crystal & space group & system & theory & remark & result \\
\hline
CaGeMg3N4 & Cm, monoclinic & - & r2SCAN meta-GGA & - & ionisation energy of a hydrogen-like donor 23.1 meV; donor Bohr radius 22.8 Å; static dielectric constant for point-charge screening 13.6 \\
Sb2Se2Te & R-3m, rhombohedral & - & optB86b-vdW & - & computed bandgap 0.22 eV \\
Ag3F6In & P21/c, monoclinic & - & r2SCAN meta-GGA & - & magnetic moment 0.00 μB/atom \\
Ga2O5Sr2 & Pbca, orthorhombic & F interstitial defect (F(i)) & r2SCAN, against HSE06's band edges & - & donor transition level below the conduction band minimum 3.37 eV; energy separation between the deepest defect level and the nearest band edge 1.51 eV; acceptor transition level relative to the valence band maximum 1.51 eV \\
KPN2 & I-42d & (110) surface & r2SCAN+rVV10 & - & semilocal ionization energy 4.35 eV; χ (semilocal DFT) -0.06 eV \\
AlC2U2 & I4/mmm, tetragonal & - & r2SCAN+rVV10 & - & magnetic moment 0.00 μB/atom \\
AsSnV6 & Pm-3, cubic & - & r2SCAN meta-GGA & - & magnetic moment 0.00 μB/atom \\
AuDy2Zn16 & R3m, rhombohedral & - & r2SCAN meta-GGA & 4f moments left out & magnetic moment 0.00 μB/atom \\
TiV2O4 & C2/m & - & r2SCAN+U & - & maximum local magnetic moment 1.87 μB; volume magnetization μ0M 0.00 T; absolute DOS spin polarization at EF 0.00 %; energy change from FM to the most stable non-FM ordering -128 meV per magnetic atom \\
Zr3Cd3O & Fd-3m & compare: mixture & DFT (PBEsol) & - & V0 (PBEsol) 17.90 Å³/atom; PBEsol formation enthalpy ΔHf at 0 K -0.881 eV atom⁻¹ \\
B4Zr(201) surface & P4/mbm, tetragonal & - & r2SCAN+rVV10 & - & specific surface energy 1.54 J/m² \\
Tl2MgSiSe4 & I-42m & - & r2SCAN+rVV10 & - & computed bandgap 0.92 eV \\
Ge2IrNi3 & Pmc21, orthorhombic & - & r2SCAN meta-GGA & - & magnetic moment 0.00 μB/atom \\
AgCd2AlTe4 & I-42m & Li on Al's site & r2SCAN+rVV10, against HSE06's band edges & - & acceptor transition level relative to the valence band maximum 0.46 eV; energy separation between the deepest defect level and the nearest band edge 0.46 eV \\
AgC3N3O & Pbca, orthorhombic & - & HSE06 hybrid DFT & - & computed smallest direct gap 2.98 eV; computed SOC-corrected band gap 2.92 eV \\
Ag2CdSe2SiTe2 & C2, monoclinic & - & HSE06+D3 & - & computed bandgap 1.44 eV \\
AgAuCl4 & C2/c, monoclinic & - & r2SCAN+D4 & - & minimum optical phonon frequency at q = 0 25 cm^-1; wavenumber of the highest vibrational mode at the Brillouin zone center with TO–LO splitting 350 cm^-1 \\
NScTi & Pnma, orthorhombic & - & r2SCAN meta-GGA & - & atomic volume 14.2 Å³/atom \\
As3SSc4(201) surface & Cmmm, orthorhombic & - & r2SCAN+rVV10 & - & vacuum work function 3.72 eV \\
Al6CoSn2 & P-62m, hexagonal & - & DFT (PBEsol) & - & average surface energy of the equilibrium crystal shape 0.836 J/m²; surface area fraction of the dominant form on the equilibrium crystal shape 54 %; flatness of the Wulff construction 1; elongation of the Wulff shape 1.23; Wulff crystal sphericity 0.93; 5 nm particle formation energy 0.012 eV atom⁻¹ \\
YMnW2O8 & P-1 & - & r2SCAN+U & - & formation energy of a surface O vacancy 5.17 eV \\
GdO6Sr2Ta(10-1) surface & P21/c, monoclinic & - & r2SCAN meta-GGA & - & IP 5.58 eV \\
Ba7CaFe4Mn4O24 & R3m, rhombohedral & - & r2SCAN meta-GGA & - & theoretical density 6.36 g/cm³; E_compound − E_competing phases 106 meV per atom; cohesive energy 5.24 eV atom⁻¹; DOS(EF) 0.09 per eV per atom \\
HgSnTe4Tl2 & I-42m, tetragonal & - & a search for surface states (r2SCAN) & may differ on a face or cut of like energy; a narrow gap among heavy atoms, without spin-orbit coupling & computed intrusion of empty surface bands into the bulk gap 0.00 eV; computed band gap narrowing due to occupied surface states 0.00 eV; computed portion of the bandgap spanned by surface states 0.00 eV \\
Co5FeGe3 & P63/mcm, hexagonal & - & r2SCAN, from the Fermi surface & - & mean plasma energy ħω_p 2.36 eV \\
Sn2Ti & Fddd, orthorhombic & - & r2SCAN+rVV10 & - & theoretical density 7.15 g/cm³; E_compound − E_competing phases 36 meV per atom; cohesive energy 4.21 eV atom⁻¹; DOS(EF) 0.69 per eV per atom \\
As4Rb2Zn5 & Cmcm, orthorhombic & - & r2SCAN meta-GGA & - & theoretical density 5.45 g/cm³; E_compound − E_competing phases 4 meV per atom; cohesive energy 2.29 eV atom⁻¹ \\
Ge2Te & Cmcm, orthorhombic & - & rVV10 & - & atomic volume 29.4 Å³/atom \\
GeMnTe3 & R-3, rhombohedral & - & r2SCAN+rVV10 & - & magnetic moment 0.80 μB/atom \\
ZrGe & Pnma & (210) surface & RPBE & - & RPBE adsorption energy of H -0.08 eV \\
MgOSc3(211) surface & Pm-3m, cubic & - & r2SCAN meta-GGA & - & specific surface energy 1.44 J/m² \\
Br3Li13N10P4 & Fm-3m, cubic & - & r2SCAN meta-GGA & - & average electron effective mass 0.77 mₑ \\